When a C atom (bonded to 2 C and S, and to Ru of the surface) of intact adsorbed PhSH on bare Ru(0001) (coverage 0.99 per nm²) is calculated with r2SCAN ΔSCF on r2SCAN+rVV10 geometries (remark: its lab check passed, but had no case like this; at best metastable, as a reacted form is lower), the C 1s binding energy (referenced to the Fermi level, calibrated to one measured line) is 285.01 eV.
We ran r2SCAN ΔSCF on r2SCAN+rVV10 geometries on a surface In atom (bonded to 4 O, and to Cl of the adsorbate; 1.2 Å below the adsorbate-free surface's top heavy atom) beside intact adsorbed MoO2Cl2 on bare a-InGaZnO₄ (coverage 0.86 × 10¹⁴ cm⁻²) (remark: its lab check passed, but had no case like this; one small patch, and a learned potential made the glass; partly dissociated, with a bond stretched by over 18%; at best metastable, as a reacted form is lower) and found that its ΔBE(In 3d5/2) vs. the substrate peak is 0.44 eV, its initial-state contribution to the substrate-referenced indium 3d5/2 binding-energy shift is 0.38 eV and its ΔBE_final(In 3d5/2) vs. substrate peak is 0.06 eV.
We ran transition-state theory on HSE06-D3(BJ)//r2SCAN+rVV10 on the etch step (*O)3SiF + HCOOH(g) → (*O)2SiF(OCHO) + *OH (HCOOH breaking the Si-O back bond) on a-SiO₂ with 4.1 surface OH sites per nm² (reacting Si: initial d(Si-F) = 1.59 Å, d(Si-O) = 1.60, 1.61, 1.63 Å, 1.63 Å bond broken, 1.45 nm² supercell) (remark: r2SCAN+rVV10 missed its lab check on barriers; one patch of a glass that a learned potential made; one site of one small amorphous model; the reference surface relaxed to a lower form; the surface is metastable, as it has a lower form) and found that its decadic logarithm of the barrier-crossing frequency per vacant site in s⁻¹ from the gas at 1 Torr and 250 °C is -4.3, its decadic logarithm of the barrier-crossing frequency per vacant site in s⁻¹ from the gas at 1 Torr and 600 °C is -2.3, its log10 of the rate constant in s⁻¹ for reaction from the adsorbed state at 25 °C is -9.0, its log10 of the rate constant in s⁻¹ for reaction from the adsorbed state at 250 °C is -0.1 and its log10 of the rate constant in s⁻¹ for reaction from the adsorbed state at 600 °C is 4.5.
When the etch step (*Si)GeH3 + HF(g) → *SiH + GeH3F(g) (HF breaking the last Ge-Si back bond) on mono-H-terminated Si(111), one H per top-layer Si (surface unit cell of 1.15 nm²) is calculated with transition-state theory on ωB97M-V//r2SCAN+rVV10 (remark: r2SCAN+rVV10 missed its lab check on barriers), the common logarithm of the reaction frequency per free site in s⁻¹ at 25 °C, gas supplied at 1 Torr is -28.5, the common logarithm of the reaction frequency per free site in s⁻¹ at 250 °C, gas supplied at 1 Torr is -15.0, the common logarithm of the reaction frequency per free site in s⁻¹ at 600 °C, gas supplied at 1 Torr is -7.7 and the log10 of the rate constant (s⁻¹) from the adsorbed state at 25 °C is -21.4.